AgInSe₂ (R3̄m) by PBEsol -> mean density of states in a window of roughly ±0.4 eV centred on EF 0.356 states/eV per atom